Computed values

## clean amorphous InGaZnO4 surface, N atom (bonded to 2 C and Zr, and to Zn of the surface) of intact adsorbed Zr(NMe2)4, coverage 0.86 per nm²
r²SCAN ΔSCF on r²SCAN+rVV10 geometries results
remark: not checked against measurements; one small patch, and a learned potential made the glass; partly dissociated, with a bond stretched by over 18%
N 1s XPS chemical shift referenced to nitrogen bonded to 2 C and Zr in gaseous tetrakis(dimethylamido)zirconium(IV): 1.51 eV
initial-state contribution to the N 1s core-level shift relative to N bonded to 2 C and Zr in gas-phase Zr(NMe2)4: 2.56 eV
final-state (screening) part of the N 1s shift (relative to N bonded to 2 C and Zr in gaseous Zr(NMe2)4): -1.05 eV

## Si3N4 on polar-face Al0.25Ga0.75N, N atom (bonded to 3 Si at 1.68 to 1.82 Å; 2.8 Å from the defect's centre; 5.1 Å into the amorphous Si3N4 from the interface at the metal face (0001) of Al0.25Ga0.75N) at an N dangling bond (backed by two Si) (charge -1; 3.2 Å into the amorphous Si3N4 from the interface at the metal face (0001) of Al0.25Ga0.75N) in a stack
PBEsol ΔSCF on HSE06 geometries results
remark: atoms' shifts narrowly missed their lab check; one small model of the interface; the defect has rebonded away from its first site
N 1s chemical shift relative to the same atom in the absence of the defect: -0.29 eV
initial-state contribution to the N 1s core-level shift relative to the same atom without the defect: -0.33 eV
screening part of the defect-induced N 1s core-level shift (same atom, with vs. without the defect): 0.04 eV

## amorphous Si3N4 (NH2: 4.3 nm⁻², NH: 4.3 nm⁻²), N atom (bonded to 2 C and Zr; one of 2 alike) of intact adsorbed ZrCp(NMe2)3, coverage 0.86 per nm²
PBEsol ΔSCF on r²SCAN+rVV10 geometries results
remark: not checked against measurements; one small patch, and a learned potential made the glass; the surface is metastable, as it has a lower form; partly dissociated, with a bond stretched by over 18%; a bond of the surface opens
N 1s binding energy shift with respect to N bound to 2 C and one Zr in gas-phase CpZr(NMe2)3: -0.58 eV

## a-SiO2 functionalized with OH at 4.1 groups/nm², N atom (in a molecule with no bond to the surface; bonded to 2 C and Si; accepting an H bond from O) of intact adsorbed SiH3(NiPr2), coverage 0.69 per nm²
PBEsol ΔSCF on r²SCAN+rVV10 geometries results
remark: not checked against measurements; one small patch, and a learned potential made the glass; the surface is metastable, as it has a lower form; at best metastable, as a reacted form is lower
ΔBE(N 1s) vs. N bonded to 2 C and Si in SiH3(NiPr2)(g): 0.70 eV

## clean (001)-oriented C54 TiSi2 surface, N atom (in C12H29N3Ta; bonded to C and Ta) of reacted Ta(NtBu)(NEt2)3 (split into C12H29N3Ta (on Si and Ti) and C4H10N (on Si and Ti)), coverage 0.64 per nm²
RPBE ΔSCF on r²SCAN+rVV10 geometries results
remark: not checked against measurements; the thin slab distorts; the surface is metastable, as it has a lower form; other products may be lower
core-level N 1s binding-energy shift (relative to N bonded to C and Ta in gaseous Ta(NtBu)(NEt2)3, after adding the adsorbate-free surface's work function): -1.23 eV

## wurtzite ZnO (space group P63mc), N on O's site next to a vacancy of O, charge -1, atom: N with 4 Zn at 1.91 to 1.93 Å, part of the defect
HSE06 ΔSCF on r²SCAN geometries results
remark: such values missed their lab check
ΔEB(N 1s) relative to N_O (q = -1): 0.07 eV

## Si3N4 on Si(111), N atom (bonded to 3 Si at 1.72 to 1.79 Å; 0.0 Å from the defect's centre; 5.1 Å into the amorphous Si3N4 from the interface) at an N dangling bond (backed by three Si) (charge -1; 5.1 Å into the amorphous Si3N4 from the interface) in a stack
HSE06 ΔSCF results
remark: atoms' shifts narrowly missed their lab check; one small model of the interface
N 1s chemical shift relative to the same atom in the absence of the defect: -2.72 eV

## 2H-AlN, H_{i}-N_{i} complex, charge 0, atom: N with 1 H at 1.03 Å, 1 N at 1.46 Å and 2 Al at 1.81 to 1.87 Å, part of the defect
HSE06 ΔSCF on r²SCAN geometries results
remark: such values missed their lab check
N 1s BE shift vs. pristine crystal: 1.68 eV

## clean Cu(111), N atom (bonded to 2 C, and to Cu of the surface) of intact adsorbed pyridine, coverage 1.14 per nm²
RPBE ΔSCF on r²SCAN+rVV10 geometries results
remark: not checked against measurements
core-level N 1s binding-energy shift (relative to N bonded to 2 C in gaseous pyridine, after adding the adsorbate-free surface's work function): -0.77 eV

## c-Si, N_{Si}-C_{i} complex, charge -1, atom: N with 3 Si at 1.76 to 1.78 Å, part of the defect
HSE06 ΔSCF on r²SCAN geometries results
remark: such values missed their lab check; one k-point can split like atoms by about 0.3 eV
ΔEB(N 1s) relative to N_Si (q = -1): -0.31 eV

## SiO2/Si3N4 stack, N atom (bonded to 3 Si at 1.73 to 1.80 Å; 6.7 Å into the amorphous Si3N4 from the interface) in a stack
PBEsol ΔSCF on HSE06 geometries results
remark: atoms' shifts narrowly missed their lab check; one small model of the interface
N 1s core-level shift with respect to the mean binding energy in the a-Si3N4 interior: 0.15 eV
N 1s binding energy shift without final-state screening, measured from the average line inside the amorphous Si3N4: 0.17 eV
ΔBE(N 1s) from final-state screening (vs. a-Si3N4 interior average): -0.02 eV

## a-HfO2 functionalized with OH at 6.7 groups/nm², N atom (bonded to H, N and C; donating an H bond to O) of intact adsorbed benzotriazole, coverage 0.84 per nm²
r²SCAN ΔSCF on r²SCAN+rVV10 geometries results
remark: not checked against measurements; one small patch, and a learned potential made the glass
core-level N 1s binding-energy shift (relative to N bonded to H, C and N in gaseous benzotriazole): -1.17 eV
initial-state part of the N 1s shift (relative to N bonded to H, C and N in gaseous benzotriazole): 0.16 eV
final-state (screening) part of the N 1s shift (relative to N bonded to H, C and N in gaseous benzotriazole): -1.33 eV

## wurtzite GaN (space group P63mc), interstitial O, charge -2, atom: N with 4 Ga at 1.88 to 2.02 Å, 2.5 Å from the defect
PBEsol ΔSCF on r²SCAN geometries results
remark: such values missed their lab check
N 1s BE shift vs. pristine crystal: -1.44 eV

## SiO2 on polar-face Al0.25Ga0.75N, N atom (bonded to 4 Al at 1.90 to 1.92 Å; 3.3 Å into the Al0.25Ga0.75N from the interface at the N face (000-1) of Al0.25Ga0.75N) in a stack
r²SCAN ΔSCF on HSE06 geometries results
remark: atoms' shifts narrowly missed their lab check; one small model of the interface
ΔBE(N 1s) vs. the Al0.25Ga0.75N interior mean: 0.03 eV

## clean Ir(111), N atom (in C6H18HfN3; bonded to 2 C and Hf) of the adsorbed product of the step Hf(NMe2)4 → Hf(NMe2)3* + NMe2*, coverage 0.98 per nm²
PBEsol ΔSCF on r²SCAN+rVV10 geometries results
remark: not checked against measurements; the product may have lower forms; the hole is probably overscreened in this small cell
ΔBE(N 1s) vs. N bonded to 2 C and Hf in Hf(NMe2)4(g) after adding Φ of the adsorbate-free surface: 0.64 eV

## bare TiN(100) surface, N atom (bonded to H, C and N; donating an H bond to N) of intact adsorbed 1,2,4-triazole, coverage 0.86 per nm²
RPBE ΔSCF on r²SCAN+rVV10 geometries results
remark: not checked against measurements
core-level N 1s binding-energy shift (relative to N bonded to H, C and N in gaseous triazole, after adding the adsorbate-free surface's work function): -3.22 eV

## Si3N4 on polar-face GaN, N atom (bonded to 2 Si at 1.74 to 1.76 Å and 1 Ga at 1.90 Å; 3.0 Å from the defect's centre; 1.1 Å into the amorphous Si3N4 from the interface at the Ga face (0001) of GaN) at an N vacancy (charge +1; 1.4 Å into the GaN from the interface at the Ga face (0001) of GaN) in a stack
HSE06 ΔSCF results
remark: atoms' shifts narrowly missed their lab check; one small model of the interface
N 1s chemical shift relative to the same atom in the absence of the defect: 0.47 eV

## periclase (MgO), N_{O}-H_{i} complex, charge 0, atom: N with 1 H at 1.01 Å and 6 Mg at 2.10 to 2.21 Å, part of the defect
r²SCAN ΔSCF results
remark: such values missed their lab check
ΔEB(N 1s) relative to N_O (q = -1): 2.91 eV
N 1s BE shift due to initial-state effects, relative to the N-on-O defect at q = -1: 2.48 eV
final-state contribution to the N 1s core-level shift relative to N on the O site in charge state -1: 0.43 eV

## clean Ru(0001), N atom (bonded to 2 C and Si, and to Ru of the surface) of intact adsorbed SiMe3(NMe2), coverage 0.99 per nm²
r²SCAN ΔSCF on r²SCAN+rVV10 geometries results
remark: not checked against measurements
N 1s binding energy plus the adsorbate-free surface's work function, minus the 1s binding energy of N bonded to 2 C and one Si in gas-phase Me3SiNMe2: 0.69 eV
initial-state component of the N 1s chemical shift with respect to N with one Si and 2 C neighbours in N,N-dimethyltrimethylsilylamine vapour, after addition of the pre-adsorption surface work function: 3.23 eV
final-state component of the N 1s CLS vs N bonded to 2 C and Si in Me3SiNMe2(g), with the adsorbate-free surface work function Φ added: -2.54 eV

## bare NiSi (010) substrate (Pnma axes, b < a, c), N atom (bonded to C and N, and to Si of the surface) of intact adsorbed benzotriazole, coverage 0.89 per nm²
RPBE ΔSCF on r²SCAN+rVV10 geometries results
remark: not checked against measurements; the thin slab distorts; the surface is metastable, as it has a lower form
core-level N 1s binding-energy shift (relative to N bonded to N and C in gaseous benzotriazole, after adding the adsorbate-free surface's work function): -1.37 eV

## O-covered Mo(110) (0.50 ML, threefold sites, 2×1), N atom (bonded to 2 C) of intact adsorbed 1,2,4-triazole, coverage 0.89 per nm²
r²SCAN ΔSCF on r²SCAN+rVV10 geometries results
remark: not checked against measurements
core-level N 1s binding-energy shift (relative to N bonded to 2 C in gaseous triazole, after adding the adsorbate-free surface's work function): -0.80 eV
initial-state part of the N 1s shift (relative to N bonded to 2 C in gaseous triazole, after adding the adsorbate-free surface's work function): 1.41 eV
final-state (screening) part of the N 1s shift (relative to N bonded to 2 C in gaseous triazole, after adding the adsorbate-free surface's work function): -2.21 eV

## bare RuAl(110) surface, N atom (bonded to 2 C and Hf) of intact adsorbed HfCp(NMe2)3, coverage 1.00 per nm²
r²SCAN ΔSCF on r²SCAN+rVV10 geometries results
remark: not checked against measurements; partly dissociated, with a bond stretched by over 18%; at best metastable, as a reacted form is lower; the hole is probably overscreened in this small cell; a charge-transfer final state, so the main line may lie higher
chemical shift ΔEb of the N 1s core level, vacuum-referenced by adding the adsorbate-free surface's work function, relative to N bound to 2 C and Hf in an isolated HfCp(NMe2)3 molecule: -0.11 eV
final-state (screening) part of the N 1s shift (relative to N bonded to 2 C and Hf in gaseous HfCp(NMe2)3, after adding the adsorbate-free surface's work function): -1.49 eV

## amorphous Al2O3 with 7.2 F per nm², N atom (bonded to 2 H and N) of intact adsorbed N2H4, coverage 0.90 per nm²
r²SCAN ΔSCF on r²SCAN+rVV10 geometries results
remark: not checked against measurements; one small patch, and a learned potential made the glass; the surface is metastable, as it has a lower form
N 1s CLS vs. the N site with 2 H and one N as bonded neighbors in gas-phase N2H4: 1.26 eV
initial-state N 1s binding energy shift with respect to N bound to 2 H and another N in gaseous N2H4: 2.20 eV
relaxation contribution to the N 1s chemical shift, referenced to nitrogen bonded to 2 H and one N in the free N2H4 molecule: -0.94 eV

## (0001) face of SiC (4H polytype) bearing one OH per uppermost Si atom, N atom (in C8H25HfN4; bonded to 2 C and Hf) of reacted Hf(NMe2)4 (turned into C8H25HfN4 (with H from the slab, on O)), coverage 1.02 per nm²
HSE06 ΔSCF on r²SCAN+rVV10 geometries results
remark: not checked against measurements; an idealized termination; other products may be lower
N 1s binding energy shift relative to N bonded to 2 C and one Hf in gas-phase TDMAH: -0.65 eV